Formula & Case & Theory & Remark & log10 of the Mo(110)/Si$_3$N$_4$ uptake rate ratio at 250 °C & log10 of the Mo(110)/Si$_3$N$_4$ uptake rate ratio at 400 °C & log10 of the Mo(110)/Si$_3$N$_4$ uptake rate ratio at 550 °C \\
\hline
bare Mo(110) versus amorphous Si$_3$N$_4$ with 4.3 NH$_2$ and 4.3 NH per nm² & initial uptake of MoOF4 after the inhibitor (dimethylamino)trimethylsilane (100 Pa; a full layer wherever it stays), precursor partial pressure 10 Pa & transition-state theory on optB88-vdW//r²SCAN+rVV10 (no better than guessing on published processes) & r2SCAN+rVV10 missed its lab check on sticking probabilities; first steps on ideal surfaces, not a film's selectivity; one patch of a glass that a learned potential made; the slab has a lower form; this approach missed its lab check on selectivity; uptake on Mo(110) may be too high & 0.0 & 0.0 & 0.0 \\